First-principles data

amorphous InGaZnO4, O atom (bonded to 4 Zn; 3.15 Å from the defect) at an O vacancy holding one H (charge +1; as H on metal; the missing O was bonded to 1 In, 1 Ga and 1 Zn; nearest metals Ga at 2.0 Å, Zn at 2.0 Å, In at 2.5 Å, Zn at 3.2 Å and In at 3.4 Å) | DFT-r2SCAN (remark: not checked against measurements; a learned potential made the glass; without the cell's charged background, about 0.2 eV higher per unit of positive charge; with the core hole its sign may differ) | initial-state O 1s binding-energy shift (relative to its element's mean in the defect-free film): 0.34 eV | initial-state O 1s binding-energy shift (relative to the same atom without the defect): 0.15 eV